First-principles data

- MnNiS2 (R-3m), (10-10) surface, 4.8 Å film: PET-OMat-S (machine-learned potential) surface formation energy 0.02 J/m²
- Au2InSb (100) (P2_1/m), film 11.2 angstroms in thickness: DFT-PBE surface formation energy 0.35 J/m²